RbLaTiS₄ (space group P2₁/m) by r²SCAN+rVV10 => principal EFG component Vzz at the Rb site 1.93 ×10²¹ V/m², Rb-site field-gradient asymmetry parameter 0.34, unsigned quadrupole coupling constant (QCC) of Rb 6.23 MHz, highest nuclear quadrupole resonance frequency of rubidium 3.17 MHz, principal EFG component Vzz at the La site 9.88 ×10²¹ V/m², La-site field-gradient asymmetry parameter 0.47
C₆H₁₄ClGdN₁₀O₇ (space group P1̄) by r²SCAN+rVV10 => principal EFG component Vzz at the Gd site 12.5 ×10²¹ V/m², Gd-site field-gradient asymmetry parameter 0.64, unsigned quadrupole coupling constant (QCC) of Gd 384 MHz, highest nuclear quadrupole resonance frequency of gadolinium 204 MHz, principal EFG component Vzz at the Cl site -1.49 ×10²¹ V/m², Cl-site field-gradient asymmetry parameter 0.74
LaMgPd2Si2 (space group P-3m1) by r2SCAN => principal EFG component Vzz at the Si site 1.34 ×10²¹ V/m², Si-site field-gradient asymmetry parameter 0.00
VB₂O₄ (space group C2/c) by r²SCAN+U => principal EFG component Vzz at the V site -0.89 ×10²¹ V/m², V-site field-gradient asymmetry parameter 0.75, unsigned quadrupole coupling constant (QCC) of V 1.12 MHz, highest nuclear quadrupole resonance frequency of vanadium 0.225 MHz, principal EFG component Vzz at the B site -0.61 ×10²¹ V/m², B-site field-gradient asymmetry parameter 0.70
PdCrSnO6 (space group P42nm) by r2SCAN => principal EFG component Vzz at the Cr site -9.16 ×10²¹ V/m², Cr-site field-gradient asymmetry parameter 0.35, unsigned quadrupole coupling constant (QCC) of Cr 33.2 MHz, highest nuclear quadrupole resonance frequency of chromium 16.9 MHz, principal EFG component Vzz at the Sn site 6.26 ×10²¹ V/m², Sn-site field-gradient asymmetry parameter 0.51
Hg₃SiO₂F₆ (space group P3̄m1) by r²SCAN+rVV10 => principal EFG component Vzz at the Si site 0.23 ×10²¹ V/m², Si-site field-gradient asymmetry parameter 0.00, principal EFG component Vzz at the O site -10.0 ×10²¹ V/m², O-site field-gradient asymmetry parameter 0.00, unsigned quadrupole coupling constant (QCC) of O 6.20 MHz, highest nuclear quadrupole resonance frequency of oxygen 1.86 MHz
Cd₂ZnTe₂Se (space group Cmc2₁) by r²SCAN+rVV10 => principal EFG component Vzz at the Cd site -1.09 ×10²¹ V/m², Cd-site field-gradient asymmetry parameter 0.35, principal EFG component Vzz at the Zn site -1.01 ×10²¹ V/m², Zn-site field-gradient asymmetry parameter 0.24, unsigned quadrupole coupling constant (QCC) of Zn 2.99 MHz, highest nuclear quadrupole resonance frequency of zinc 0.887 MHz
WMoSe₄ (space group P6̄m2) by r²SCAN+rVV10 => principal EFG component Vzz at the W site -17.5 ×10²¹ V/m², W-site field-gradient asymmetry parameter 0.00, principal EFG component Vzz at the Mo site -7.11 ×10²¹ V/m², Mo-site field-gradient asymmetry parameter 0.00, unsigned quadrupole coupling constant (QCC) of Mo 3.78 MHz, highest nuclear quadrupole resonance frequency of molybdenum 1.13 MHz
Cu₃WO₆ (space group Pa3̄) by r²SCAN+U => principal EFG component Vzz at the Cu site 14.7 ×10²¹ V/m², Cu-site field-gradient asymmetry parameter 0.89, unsigned quadrupole coupling constant (QCC) of Cu 78.0 MHz, highest nuclear quadrupole resonance frequency of copper 43.8 MHz, principal EFG component Vzz at the W site 16.8 ×10²¹ V/m², W-site field-gradient asymmetry parameter 0.00
BaMg₂F₈ (space group C2/m) by r2SCAN => principal EFG component Vzz at the Ba site -5.92 ×10²¹ V/m², Ba-site field-gradient asymmetry parameter 0.38, unsigned quadrupole coupling constant (QCC) of Ba 33.8 MHz, highest nuclear quadrupole resonance frequency of barium 17.3 MHz, principal EFG component Vzz at the Mg site 1.41 ×10²¹ V/m², Mg-site field-gradient asymmetry parameter 0.72
Rb2AgVBr6 (space group C2/m) by r²SCAN+U+rVV10 => principal EFG component Vzz at the Rb site 1.47 ×10²¹ V/m², Rb-site field-gradient asymmetry parameter 0.09, unsigned quadrupole coupling constant (QCC) of Rb 4.74 MHz, highest nuclear quadrupole resonance frequency of rubidium 2.37 MHz, principal EFG component Vzz at the Ag site -3.11 ×10²¹ V/m², Ag-site field-gradient asymmetry parameter 0.20
Ti₃Ga₂N (space group P4₁32) by r2SCAN => principal EFG component Vzz at the Ti site 6.30 ×10²¹ V/m², Ti-site field-gradient asymmetry parameter 0.59, unsigned quadrupole coupling constant (QCC) of Ti 37.6 MHz, highest nuclear quadrupole resonance frequency of titanium 7.77 MHz, principal EFG component Vzz at the Ga site -5.89 ×10²¹ V/m², Ga-site field-gradient asymmetry parameter 0.00
Ca₂MgAg₂ (space group P4/mbm) by r2SCAN => principal EFG component Vzz at the Ca site 1.17 ×10²¹ V/m², Ca-site field-gradient asymmetry parameter 0.26, unsigned quadrupole coupling constant (QCC) of Ca 1.15 MHz, highest nuclear quadrupole resonance frequency of calcium 0.246 MHz, principal EFG component Vzz at the Mg site 0.98 ×10²¹ V/m², Mg-site field-gradient asymmetry parameter 0.00
CsAu₂AsS₄ (space group I222) by r²SCAN+rVV10 => principal EFG component Vzz at the Cs site 4.87 ×10²¹ V/m², Cs-site field-gradient asymmetry parameter 0.45, unsigned quadrupole coupling constant (QCC) of Cs 0.404 MHz, highest nuclear quadrupole resonance frequency of cesium 0.085 MHz, principal EFG component Vzz at the As site -0.53 ×10²¹ V/m², As-site field-gradient asymmetry parameter 0.65
Zr₄Mn₂In₅ (space group P2/m) by r2SCAN => principal EFG component Vzz at the Mn site -5.07 ×10²¹ V/m², Mn-site field-gradient asymmetry parameter 0.33, unsigned quadrupole coupling constant (QCC) of Mn 40.5 MHz, highest nuclear quadrupole resonance frequency of manganese 11.9 MHz
Sr₂Ag₄SnBi₃ (space group P4̄m2) by r²SCAN+rVV10 => principal EFG component Vzz at the Sr site 1.86 ×10²¹ V/m², Sr-site field-gradient asymmetry parameter 0.36, unsigned quadrupole coupling constant (QCC) of Sr 13.7 MHz, highest nuclear quadrupole resonance frequency of strontium 2.26 MHz, principal EFG component Vzz at the Sn site -19.3 ×10²¹ V/m², Sn-site field-gradient asymmetry parameter 0.00
Y₆Rh₂N (space group P2₁/c) by r2SCAN => principal EFG component Vzz at the Rh site 9.31 ×10²¹ V/m², Rh-site field-gradient asymmetry parameter 0.25, principal EFG component Vzz at the N site 0.88 ×10²¹ V/m², N-site field-gradient asymmetry parameter 0.85, unsigned quadrupole coupling constant (QCC) of N 0.435 MHz, highest nuclear quadrupole resonance frequency of nitrogen 0.418 MHz
Cs₂B₁₂H₁₂ (space group Fm3̄) by r2SCAN => principal EFG component Vzz at the Cs site 0.00 ×10²¹ V/m², principal EFG component Vzz at the B site -0.70 ×10²¹ V/m², B-site field-gradient asymmetry parameter 0.04, unsigned quadrupole coupling constant (QCC) of B 0.686 MHz, highest nuclear quadrupole resonance frequency of boron 0.343 MHz, principal EFG component Vzz at the H site 1.97 ×10²¹ V/m²
K₄CaMn₃F₁₂ (space group Im3̄m) by r²SCAN+U => principal EFG component Vzz at the K site 0.54 ×10²¹ V/m², K-site field-gradient asymmetry parameter 0.00, unsigned quadrupole coupling constant (QCC) of K 0.793 MHz, highest nuclear quadrupole resonance frequency of potassium 0.396 MHz, principal EFG component Vzz at the Ca site 0.00 ×10²¹ V/m², principal EFG component Vzz at the Mn site -1.88 ×10²¹ V/m²
Ca₂LaSbO₆ (space group Pc) by r2SCAN => principal EFG component Vzz at the La site -14.0 ×10²¹ V/m², La-site field-gradient asymmetry parameter 0.31, unsigned quadrupole coupling constant (QCC) of La 69.9 MHz, highest nuclear quadrupole resonance frequency of lanthanum 14.8 MHz, principal EFG component Vzz at the Sb site -2.43 ×10²¹ V/m², Sb-site field-gradient asymmetry parameter 0.63
SrCu₆As₄ (space group I4/mmm) by r2SCAN => principal EFG component Vzz at the Sr site 0.37 ×10²¹ V/m², Sr-site field-gradient asymmetry parameter 0.00, unsigned quadrupole coupling constant (QCC) of Sr 2.73 MHz, highest nuclear quadrupole resonance frequency of strontium 0.454 MHz
scheelite-type SmAsO₄ by r2SCAN => principal EFG component Vzz at the As site 3.93 ×10²¹ V/m², As-site field-gradient asymmetry parameter 0.00, unsigned quadrupole coupling constant (QCC) of As 29.5 MHz, highest nuclear quadrupole resonance frequency of arsenic 14.8 MHz, principal EFG component Vzz at the O site 13.5 ×10²¹ V/m², O-site field-gradient asymmetry parameter 0.23
CaFe2O4-type BaLa₂O₄ by r2SCAN => principal EFG component Vzz at the Ba site 5.46 ×10²¹ V/m², Ba-site field-gradient asymmetry parameter 0.37, unsigned quadrupole coupling constant (QCC) of Ba 31.1 MHz, highest nuclear quadrupole resonance frequency of barium 15.9 MHz
LiCrHfSe₄ (space group P2/m) by r2SCAN => principal EFG component Vzz at the Li site 0.009 ×10²¹ V/m², Li-site field-gradient asymmetry parameter 0.54, unsigned quadrupole coupling constant (QCC) of Li 0.0087 MHz, highest nuclear quadrupole resonance frequency of lithium 0.0045 MHz, principal EFG component Vzz at the Cr site 1.15 ×10²¹ V/m², Cr-site field-gradient asymmetry parameter 0.78